Simulation summary

Nb<sub>2</sub>TiMgPb<sub>4</sub>O<sub>12</sub> in Pmm2 was studied in DFT-r2SCAN, where its occupation n_4d per Nb atom equals 2.5, its Nb 4d-band center vs. VBM (occupied states) equals -4.04 eV, its occupation n_2p per O atom equals 4.9 and its O 2p-band center vs. VBM (occupied states) equals -2.55 eV.